DFT results

Crystal, Space group, Case, Theory, Result
Sr2PtCuP2, P-6m2, -, r2SCAN, resistivity–mean free path product along the worst axis 421 ×10⁻¹⁶ Ω m²
trigonal Bi₂TeSeBr₂, P3m1, -, HSE06, computed minimum direct energy gap 1.60 eV; computed band gap with SOC 0.57 eV; computed minimum direct band gap with spin-orbit coupling 0.58 eV
triclinic SnAl₂FeO₆, P1, -, r²SCAN+U, "pressure derivative of the band gap 5.0 meV/GPa; computed bandgap volume deformation potential α_V -0.99 eV; computed logarithmic volume derivative of the minimum direct bandgap -1.05 eV; normalized volume derivative of the magnetic moment, (V/M)(dM/dV) 0.02; bulk modulus B 199 GPa"
tetragonal SnCu₂, P4/nmm, 119Sn Mössbauer spectrum, r2SCAN, Sn Mössbauer isomer shift with respect to CaSnO₃ or SnO₂ 1.99 mm/s; quadrupole splitting ΔE_Q of Sn 0.43 mm/s; zz component of the Sn electric-field-gradient tensor in its principal axis system -5.15 ×10²¹ V/m²; EFG asymmetry parameter η at the Sn site 0.00